## MoGaB (I41/amd)
r2SCAN results
K_0: 227 GPa

## K4Hf3Se14 (C2/c)
r²SCAN+rVV10 results
K_0: 22 GPa

## cubic CdO2 (Pa-3)
r2SCAN results
K_0: 127 GPa

## Mn4AlB4 (Immm)
r2SCAN results
K_0: 156 GPa

## PrRh2Si2 (I4/mmm)
r2SCAN results
K_0: 144 GPa

## NaBi2InO6 (R3)
r2SCAN results
K_0: 106 GPa

## Nb3Ga2 (P4/mbm)
r2SCAN results
K_0: 179 GPa

## LuFeB4 (Cmmm)
r2SCAN results
K_0: 208 GPa